DFT results

Th2Zn [I4/mcm] was studied in DFT (PBE), where its formation energy per atom equals -0.1 eV atom⁻¹.
Within r2SCAN+rVV10, TlSe-type TlInS2 [I4/mcm] is found to have a formation energy per atom of -0.7 eV atom⁻¹.